Calculated properties

crystal	method	result
Fm-3m NbN(100) on Pnnm OsAs2(101)	r²SCAN+rVV10	shortest distance across 2.40 Å; interface dipole -1.98 eV
As2Se3(010) [P2_1/c] with a Rb2S(110) [Fm-3m] overlayer	r²SCAN+rVV10 with HSE06 band edges	valence offset (film less substrate) -0.240 eV; conduction offset (film less substrate) 0.755 eV